DFT results

## Pd2Al3 in P-3m1, free-standing 0.49 nm diameter [2-1-10] nanowire, 5 atoms per repeat, as Al3Pd2, 300 K, current along the wire
RPBE on rescaled r2SCAN geometries results
remark: not checked against measurements; partly reconstructed from the ideal cut
ballistic electrical conductance for a chemical potential shift of -0.2 eV: 2.95 G₀
ballistic electrical conductance for a chemical potential shift of -0.1 eV: 3.00 G₀
ballistic electrical conductance for a chemical potential shift of +0.1 eV: 2.99 G₀
ballistic electrical conductance for a chemical potential shift of +0.2 eV: 2.79 G₀

## OsSi in Pm$\bar{3}$m, #221, suspended 0.56 nm diameter [110]-oriented nanowire, longitudinal transport at 300 K, one 8-atom Os$_{4}$Si$_{4}$ unit per period
RPBE on rescaled r2SCAN geometries results
remark: not checked against measurements
ballistic electrical conductance for a chemical potential shift of -0.2 eV: 2.60 G₀
ballistic electrical conductance for a chemical potential shift of -0.1 eV: 3.41 G₀
ballistic electrical conductance for a chemical potential shift of +0.1 eV: 2.82 G₀
ballistic electrical conductance for a chemical potential shift of +0.2 eV: 2.62 G₀